First-principles data

We ran transition-state theory on r2SCAN+rVV10 (no better than guessing on published processes) on the initial uptake of bis(cyclopentadienyl)dihydridomolybdenum after the inhibitor aniline (100 Pa; a layer with a one-molecule gap in each cell wherever it stays) on clean W(110) vs. a-Si3N4 bearing 4.3 NH2/nm² and 4.3 NH/nm² (precursor pressure of 10 Pa) (remark: this method missed its lab check on sticking probabilities; first steps on ideal surfaces, not a film's selectivity; one patch of a glass that a learned potential made; the slab has a lower form; this approach missed its lab check on selectivity; uptake on W(110) may be too high) and found that its log10 of the uptake rate on W(110) over that on Si3N4 (150 °C) is 21.8, its log10 of the uptake rate on W(110) over that on Si3N4 (250 °C) is 18.7 and its log10 of the uptake rate on W(110) over that on Si3N4 (350 °C) is 16.6.